DFT results

[DFT (r2SCAN)] Ta2MoC2 in #139: volume = 12 Å³ per atom
[hybrid DFT (HSE06)] Na3BO3 in P21/c: theoretical band gap = 4.8 eV